Simulation summary

gas-phase reaction BCl2Br → BClBr + Cl by ωB97M(2)//PBE0-D3(BJ) (remark: not checked against measurements) => bond dissociation enthalpy (BDE) at 298 K 495.3 kJ/mol
gas-phase reaction BMe → B + Me by ωB97M-V//PBE0-D3(BJ) (remark: not checked against measurements) => bond dissociation enthalpy (BDE) at 298 K 398.4 kJ/mol, Gibbs free energy of reaction at 298 K and 1 bar 361 kJ/mol, Gibbs free energy of reaction at 500 K and 1 bar 335 kJ/mol, Gibbs free energy of reaction at 700 K and 1 bar 309 kJ/mol